Simulation summary

| compound | case | theory | site-projected magnetic moment of the Zn (atomic spheres) at 8.18 fs [μ_B] | site-projected magnetic moment of the Zn (atomic spheres) at 16.66 fs [μ_B] | site-projected magnetic moment of the Zn (atomic spheres) at 23.97 fs [μ_B] | site-projected magnetic moment of the Zn (atomic spheres) at 33.31 fs [μ_B] | site-projected magnetic moment of the Zn (atomic spheres) at 41.88 fs [μ_B] | site-projected magnetic moment of the Zn (atomic spheres) at 53.62 fs [μ_B] |
|---|---|---|---|---|---|---|---|---|
| bare (10$\bar{1}$0) surface of wurtzite ZnO | recoil ejection of Zn from the surface, outward normal impulse on the zinc atom, bound to the surface via 4 oxygen neighbors and recessed 0.84 Å from the highest atom, recoil energy 14.72 eV, one trajectory in a 1.34 nm² cell at 0 K | r²SCAN molecular dynamics | 0.00 | 0.00 | 0.00 | 0.00 | 0.00 | 0.30 |